- Hf3Nb3Pt2 in Pmm2: PBEsol+DMFT calculated VBM–CBM gap 0.0 eV
- Li8Ge in I4/mmm: HSE12s calculated VBM–CBM gap 0.0 eV
- Nb2V2PdIn in Cmm2, -0.8% uniaxial strain along [010]: DFT-PBEsol calculated VBM–CBM gap 0.0 eV
- MgGa$_6$Al in P4/mmm, at 10 GPa: M06-SX calculated VBM–CBM gap 0.0 eV
- C$_{32}$H$_{30}$O$_8$S$_2$ in P-1, at 0.5 GPa: HISS calculated VBM–CBM gap 1.3 eV
- BiBr3 in P21/c, +0.5% uniaxial strain along [010]: rev-vdW-DF2 calculated VBM–CBM gap 2.6 eV
- MnPtRh$_2$ in P4/mmm, at 2.5 GPa: DFT-HSE06 calculated VBM–CBM gap 0.0 eV
- ZrAuSb in Pnma: DFT-PBEsol calculated VBM–CBM gap 0.0 eV
- C$_2$N$_2$Se in Cmce, at 4 GPa: HSE06+D3(BJ) calculated VBM–CBM gap 4.3 eV
- Al$_4$InP$_2$Sb$_3$ in Imm2, +1.5% uniaxial strain along [001]: DFT-HSE06 calculated VBM–CBM gap 1.4 eV
- AgCNTe in Pnnm: HLE17 calculated VBM–CBM gap 2.6 eV
- ZrNbO$_4$ in R-3m: optB86b-vdW calculated VBM–CBM gap 0.0 eV